First-principles data

1. Al<sub>3</sub>AsInSb<sub>3</sub> [Pm], neutral antimony vacancy (V<sub>Sb</sub>) (next to 2 Al and 2 In), supercell of 32 atoms: HSE computed largest energy gap near the Fermi level 0.546 eV, computed electronic gap between occupied and empty levels 0.000 eV, total spin magnetic moment of the cell 1 μ_B, largest local magnetic moment (spin contribution) 0.057 μ_B
2. Ti2Ag [I4/mmm], Sn substituting for Ti, 1 in 18: optB86b-vdW DOS within ~0.4 eV of E<sub>F</sub> 0.850 states/eV per atom
3. inverse Heusler Mn2CoGe [F-43m], Mo substituting for Co, 1 in 8: r²SCAN (remark: doubtful: the cell isn't fully relaxed) DOS within ~0.4 eV of E<sub>F</sub> 0.438 states/eV per atom, electron spin polarization in an energy window around E<sub>F</sub> 10.54 %, total spin magnetic moment of the cell 62.97 μ_B, largest local magnetic moment (spin contribution) 3.795 μ_B
4. Hf<sub>2</sub>S [P6<sub>3</sub>/mmc], substitutional indium on the hafnium site (In<sub>Hf</sub>), 1-in-16 replacement: r²SCAN substitutional energy 1.13 eV
5. AlBi₂InN₄Sc₈ [Imm2]: PET-OMAD-S (machine-learned potential) formation energy from the elements -1.30 eV/atom
6. Al<sub>4</sub>CrFe<sub>5</sub> [P4/mmm]: PET-OMat-S (machine-learned potential) lowest zone-center optical phonon frequency (negative if imaginary) 103.5 cm^-1
7. HgO<sub>3</sub>Zn<sub>2</sub> [Fdd2], (010) slab, 15.3-Å-thick slab: BEEF-vdW ionization energy 5.82 eV
8. Ba8La [I4/mmm]: GGA-PBEsol (remark: without LO-TO splitting) ω<sub>max</sub>(Γ) 69 cm^-1
9. ScAlGeSe [I-4m2]: HSE (remark: doubtful: it includes the strain energy of another functional's geometry) formation energy from the elements -0.71 eV/atom
10. HfIn<sub>4</sub>Zr<sub>5</sub> [P4/mmm], (110) slab, 6.6-Å-thick slab: HISS (remark: doubtful: it includes the strain energy of another functional's geometry) surface energy 1.60 J m-2
11. Mo<sub>3</sub>Se<sub>10</sub>W<sub>2</sub>, substitutional tantalum on the molybdenum site (Ta<sub>Mo</sub>) (site 3 of 3) in a sheet, dopant: Ta, 11.1%: r²SCAN vertical height h between the lowest and highest atoms 3.346 Å, average distance from the dopant site to its 6 nearest neighbors 2.571 Å, per-atom area change ΔA/A<sub>0</sub> 0.413 %
12. Cd<sub>4</sub>HgS<sub>3</sub>Te<sub>2</sub> [Cm], neutral mercury antisite on the tellurium site (Hg<sub>Te</sub>) (next to 3 Cd and 1 Hg), supercell of 30 atoms: B3LYP computed largest energy gap near the Fermi level 1.590 eV, computed electronic gap between occupied and empty levels 1.590 eV
13. Hg3SSe2 [Cm], Zn substituting for Hg (next to 1 S and 3 Se), 1 in 18: MS-PBEl (remark: doubtful: it includes the strain energy of another functional's geometry) substitutional energy -0.87 eV
14. BaO<sub>3</sub>Sn<sub>2</sub> [Cmcm]: HSE computed bandgap 1.36 eV
15. InZr<sub>2</sub> [C2/m], (001) slab, 20.7-Å-thick slab: r²SCAN DOS within ~0.2 eV of E<sub>F</sub> 0.843 states/eV per atom
16. Al<sub>2</sub>Au<sub>8</sub>Mg [C2/m], (110) slab, 7.7-Å-thick slab: HSE (remark: doubtful: it includes the strain energy of another functional's geometry) surface energy 1.08 J m-2